When the neutral O interstitial in RbPbSbCl$_{6}$ (P312) (pure-element reservoirs, 27-atom supercell) is calculated with SevenNet-l3i5 (machine-learned potential), the defect formation enthalpy ΔH$_{f}$ is 0.6 eV.
We ran PBEsol on a neutral Au-on-Cr antisite in AuInCr$_{4}$S$_{8}$ (F-43m) (pure-element reservoirs, 28-atom supercell) and found that its defect formation enthalpy ΔH$_{f}$ is 2.5 eV.
We ran r2SCAN on a neutral Sc-on-Hf antisite in ScHf2Co4Si4 (C2/m) (33-atom cell, from the pure elements) and found that its defect formation enthalpy ΔH$_{f}$ is 0.3 eV.
When a neutral vacant In site (site 1 of 6) in In$_{6}$NP$_{3}$As$_{2}$ (Cm) (pure-element reservoirs, 36-atom supercell) is calculated with WC (remark: doubtful: it includes the strain energy of another functional's geometry), the defect formation enthalpy ΔH$_{f}$ is 2.4 eV.